Calculated properties

- InGa7Te3Se5 (P3m1), P substituting for Se (site 3 of 5), 1 in 15: MACE-MPA-0+D3(BJ) (machine-learned potential) substitution energy 1.16 eV
- Sn3Ge3Si (P1, no. 1), neutral Ge vacancy defect (VGe) (site 1 of 6), 42-atom supercell: PBEsol mean outward shift of the defect site's first shell of neighbours -0.479 Å, largest shift of a host atom 2.015 Å
- Y3Ru2In (P4/mmm, no. 123), Zn substitutional on In (ZnIn), substitution level 1/4: PBEsol density of states within about 0.4 eV of the Fermi level 0.566 states/eV per atom
- YInSe3 (R3c), (11-20) surface, 10.6 Å film: HSE06 electron affinity 4.59 eV
- Sc3FeSi3 (C2/m, no. 12), Ta substitutional on Sc (TaSc) (10-fold site), substitution level 1/18: r2SCAN lattice constant a 9.823 Å, lattice constant b 3.951 Å, lattice constant c 12.72 Å, mean distance from the doped site to its 10 nearest neighbours 2.787 Å, change in volume per atom -0.973 %
- CePtIn (P-62m): OFR2 density of states within about 0.2 eV of the Fermi level 2.098 states/eV per atom
- (0001)-oriented CrSi2-type NbGe2 surface, 13.5 Å thick film: r2SCAN computed band gap 0.00 eV; vs experiment: bulk NbGe2 (CrSi2 type, P6222): band gap = 0 eV (metallic, no gap)
- (10-10)-oriented FeCo3Ni3 surface (P63/m, no. 176), 11.3 Å thick film: PBEsol density of states within about 0.2 eV of the Fermi level 0.940 states/eV per atom, spin polarisation near the Fermi level -64.58 %, largest spin moment on one atom 2.675 μB
- BaIrO3 (C2/c, no. 15): TM (remark: doubtful: it includes the strain energy of another functional's geometry) formation energy -1.70 eV per atom
- In3GaAs4 (P3m1), neutral In vacancy (site 2 of 3), 32-atom cell, from the pure elements: PBEsol (remark: doubtful) formation energy 3.02 eV
- Tl5Br3I2 (C2/m, no. 12), neutral Tl vacancy defect (VTl) (next to 4 Br, 2 I and 1 Tl), 30-atom supercell: LDA computed widest gap near the Fermi level 1.974 eV, computed gap between filled and empty levels 0.000 eV
- Mg14NiSn (Amm2, no. 38), neutral Sn self-interstitial (Sn(i)), 32-atom supercell, elemental reference states: WC (remark: doubtful: it includes the strain energy of another functional's geometry) formation energy -0.36 eV
- Cs2KCr3Te6 (C2/m): B3LYP computed band gap 1.25 eV
- Sr4Se3Te (Pmmm, no. 47): MACE-MPA-0 (machine-learned potential) formation energy -1.98 eV per atom
- NiBi2F8, neutral Bi vacancy defect (VBi) in a sheet, 33-atom supercell: r2SCAN (remark: doubtful) ionization energy 8.07 eV
- Ti3Pd5 (P4/mmm, no. 123), Cd substitutional on Pd (CdPd) (next to 5 Pd and 5 Ti), 20% Cd-doped: WC density of states within about 0.4 eV of the Fermi level 0.934 states/eV per atom